DFT results

[RPBE] individual Mo adatom at the Os(0001) B-step with triangular microfacets: relative energy of the lower-edge step site (terrace = 0) = -0.549 eV
[DFT-PBEsol] a single Pd adatom at an A step (with a square microfacet) of Rh(111): relative energy of the lower-edge step site (terrace = 0) = -0.962 eV